Computed values

* HfPtSb (hafnium platinum antimonide) in F-43m: r2SCAN+rVV10 current spin polarisation (positive for majority spin) 0.00 %, v_F (rms) 3.99 10⁵ m/s, minimum directional plasma frequency 4.07 eV, resistivity–MFP product 12.6 10⁻¹⁶ Ω m², ρ × λ (best axis) 12.6 10⁻¹⁶ Ω m², worst-axis ρλ product 12.6 10⁻¹⁶ Ω m²
* Ba3Ge4Si2 in P31m: r2SCAN meta-GGA calculated E_g 0.0 eV
* lead carbodiimide in R-3m: HSE06 with spin-orbit coupling ΔE_valley (VBM, HSE06) 0.000 meV, Rashba contribution to the spin texture at the conduction band edge (HSE06) 0.00 %, proportion of Rashba-type spin texture at the VB edge calculated with HSE06 0.00 %
* TaCu3Po4 in Fmm2, (110) surface plane: r2SCAN meta-GGA surface energy σ 0.4 J m⁻²
* trithorium tetraphosphide in I-43d: r2SCAN meta-GGA compression modulus 111 GPa; vs experiment: bulk modulus = 126 GPa
* Sc6IrO12 (scandium iridium oxide) in R-3: r2SCAN meta-GGA (remark: without scattering by spins) κ_ph,a (300 K, r2SCAN BTE) 5.92 W/m·K, b-axis κ_l at room temperature obtained by solving the BTE with the r²SCAN functional 5.92 W/m·K, c-axis lattice thermal conductivity at room temperature from the Boltzmann transport equation with r2SCAN 7.72 W/m·K, κ_L (avg., isotopically pure, 300 K, r2SCAN-BTE) 6.52 W/m·K, r2SCAN-BTE phonon thermal conductivity at room temperature, maximised over all directions 7.72 W/m·K
* Na2AuBi intermetallic in Cmcm: r2SCAN+rVV10 volume per atom 26 A^3/atom
* TlNi3ScHf3Te8 in P3m1: HSE06 hybrid DFT calculated E_g 0.0 eV
* ZnIn2GeN4 in Pc, temperature: 300, grain: 20: r2SCAN+rVV10 c-axis lattice thermal conductivity at room temperature from the Boltzmann transport equation with r2SCAN 40.87 W/m·K
* boron monoarsenide in P42/mnm, (100) surface plane: r2SCAN meta-GGA surface energy σ 0.9 J m⁻²
* Al2GeO5 in Imm2: DD-r2SCANH with spin-orbit coupling offset of the lowest direct gap above the band gap computed with DD-r²SCANH 0.00 eV
* Ruddlesden-Popper Ca4Ti3O10: DD-r2SCANH calculated E_g 4.6 eV
* MgCd2Sb2 (magnesium cadmium antimonide) in P42/nmc: r2SCAN meta-GGA volumetric mass density 5.39 g/cm3, formation energy with respect to competing phases 1 meV per atom, crystal binding energy relative to isolated atoms 2.02 eV/atom
* TlGaTeS in Fmmm, temperature: 900, bands: hse06, doping: 19: Boltzmann transport at a constant relaxation time (r2SCAN's bands fitted to HSE06's, with spin-orbit coupling) p-type Seebeck coefficient S (10¹⁹ cm⁻³, 900 K, CRTA) 388 μV K⁻¹, m*_cond (10¹⁹ holes/cm³, 900 K) 0.53 m_0, hole Fermi-surface complexity factor (carrier density 10¹⁹ cm⁻³, T = 900 K) 2.6, (S²σ)_max for hole doping (CRTA, τ = 10 fs, T = 900 K) 34.1 μW/(cm K²), (S²σ)_max for hole doping along the highest-PF axis (CRTA, τ = 10 fs, T = 900 K) 80.7 μW/(cm K²), ratio of the maximum p-type power factor along the best axis to the worst-axis power factor at the same carrier concentration and 900 K 8.7
* Tb4HfAl15 intermetallic in R-3m: r2SCAN meta-GGA heat of formation -0.4 eV/atom
* K2Cu3Se3 (potassium copper selenide) in Cmc21: r2SCAN+rVV10 heat of formation -0.6 eV/atom
* beta-gallium mononitride, (110) surface plane: r2SCAN meta-GGA IP 5.9 eV; vs experiment: GaN (P63mc): ionisation energy = 7.5 eV (p-type; sum of electron affinity and band gap)
* ScPtAl in Cmcm, (021) surface: r2SCAN+rVV10 surface energy σ 1.8 J m⁻²
* CrMo8O27 (chromium molybdenum oxide) in Ama2: r2SCAN+U heat of formation -1.8 eV/atom
* chromium(III) tantalate in P2/c: Boltzmann equation in r2SCAN+U (remark: without scattering by spins) r2SCAN+U anisotropy ratio (max/min) of the lattice thermal conductivity at room temperature 1.6, r2SCAN+U phonon thermal conductivity at room temperature in the direction of poorest heat conduction 11.82 W/m·K, average lattice thermal conductivity at room temperature from the Boltzmann transport equation with r2SCAN+U 15.54 W/m·K
* RbVCl6 in C2/c, (11-2) surface: r2SCAN+rVV10 (remark: may be polar) surface energy σ 0.2 J m⁻²
* Ta2Tc5Ge2 (tantalum technetium germanide) in I4/mmm: r2SCAN meta-GGA net magnetization 0.0 μB/atom
* lithium vanadium disulfide in C2/m: r2SCAN meta-GGA lowest energy among non-FM spin configurations, referenced to FM -6 meV per magnetic atom
* Be3P2 in I-42d: r2SCAN meta-GGA heat of formation -0.3 eV/atom